DFT results

NiNb2O6 (space group C2/c) | r2SCAN+U | modulus of rigidity 27 GPa | E-modulus 67 GPa